Calculated properties

Q: What does revTPSS give for LiIr2Sn2 (Pmmn)?
A: The DOS near E_F (about ±0.4 eV) is 0.405 states/eV per atom.

Q: What does DFT (r2SCAN) give for ScZrN2 (P4/mmm)?
A: The DOS near E_F (about ±0.4 eV) is 0.220 states/eV per atom.

Task: estimate the BEEF-vdW result for Zr8MnNi (C2/m) (superlattice period 1 + 1).
Answer: DOS near E_F (about ±0.4 eV) 1.256 states/eV per atom

Task: estimate the DFT (r2SCAN) result for Lu3AlO (Pm-3m).
Answer: DOS near E_F (about ±0.4 eV) 0.612 states/eV per atom

Task: estimate the DFT (PBEsol) result for Zn2Sn2PBi2Sb (P1).
Answer: DOS near E_F (about ±0.4 eV) 0.098 states/eV per atom

Task: estimate the hybrid DFT (HSE06) result for MoAsP (Pca21) (superlattice period 2 + 2).
Answer: DOS near E_F (about ±0.4 eV) 0.134 states/eV per atom

Task: estimate the WC result for Co2Ir2Rh (P4/m) (1 + 1 superlattice).
Answer: DOS near E_F (about ±0.4 eV) 1.426 states/eV per atom, near-E_F spin polarization -3.11 % and maximum atom-resolved spin moment 1.236 μB

Q: What does DFT (r2SCAN) give for PdPtNi6 (P-3m1) (superlattice period 2 + 2)?
A: The DOS near E_F (about ±0.4 eV) is 1.226 states/eV per atom, the near-E_F spin polarization is -75.62 % and the maximum atom-resolved spin moment is 0.882 μB.

Task: estimate the WC result for CoSnPb (P4/mbm) (superlattice period 1 + 1).
Answer: DOS near E_F (about ±0.4 eV) 0.786 states/eV per atom

Task: estimate the DFT (PBEsol) result for ScCu2Ag2Sn (P-4m2) (2 + 2 superlattice).
Answer: DOS near E_F (about ±0.4 eV) 0.494 states/eV per atom

Q: What does DFT (PBEsol) give for PtRhCo8 (P4/m) (superlattice period 1 + 1)?
A: The DOS near E_F (about ±0.4 eV) is 1.242 states/eV per atom, the near-E_F spin polarization is -45.87 % and the maximum atom-resolved spin moment is 1.693 μB.

Q: What does DFT-LDA give for Hf6Ge2N (P-31m)?
A: The DOS near E_F (about ±0.4 eV) is 0.756 states/eV per atom.

Q: What does MS2 give for ordered Mo0.5W0.5Ge2 (Cmme) (superlattice period 2 + 2)?
A: The DOS near E_F (about ±0.4 eV) is 0.241 states/eV per atom.

Q: What does DFT (r2SCAN) give for HfRh2AsP (P3m1) (superlattice period 3 + 3)?
A: The DOS near E_F (about ±0.4 eV) is 0.472 states/eV per atom.

Q: What does PBEsol+SOC give for FeCoZnSi (P4/mmm) (superlattice period 1 + 1)?
A: The DOS near E_F (about ±0.4 eV) is 0.976 states/eV per atom.

Q: What does DFT (r2SCAN) give for Zr6CN2 (P-31m)?
A: The DOS near E_F (about ±0.4 eV) is 0.744 states/eV per atom.

Task: estimate the DFT (r2SCAN) result for MnNiSe2 (P-4m2).
Answer: DOS near E_F (about ±0.4 eV) 0.666 states/eV per atom

Task: estimate the DFT (PBEsol) result for LaYFe2C4 (P1) (2 + 2 superlattice) (remark: doubtful).
Answer: DOS near E_F (about ±0.4 eV) 0.599 states/eV per atom, near-E_F spin polarization -22.46 % and maximum atom-resolved spin moment 0.961 μB

Q: What does DFT (r2SCAN) give for MnNiN (P21212) (2 + 2 superlattice)?
A: The DOS near E_F (about ±0.4 eV) is 0.516 states/eV per atom, the near-E_F spin polarization is 0.06 % and the maximum atom-resolved spin moment is 2.455 μB.

Task: estimate the hybrid DFT (HSE06) result for ordered Cd0.5Hg0.5Se (P4/nmm) (superlattice period 4 + 4).
Answer: DOS near E_F (about ±0.4 eV) 0.262 states/eV per atom

Task: estimate the hybrid DFT (HSE06) result for NbW5 (C2/m).
Answer: DOS near E_F (about ±0.4 eV) 0.304 states/eV per atom

Task: estimate the vdW-DF result for TiIr5 (Cmmm).
Answer: DOS near E_F (about ±0.4 eV) 0.832 states/eV per atom

Task: estimate the DFT (r2SCAN) result for ZrTl6 (Fm-3m).
Answer: DOS near E_F (about ±0.4 eV) 0.522 states/eV per atom

Task: estimate the hybrid DFT (HSE06) result for BaSrFe2Co2P4 (C222) (superlattice period 1 + 1).
Answer: DOS near E_F (about ±0.4 eV) 0.260 states/eV per atom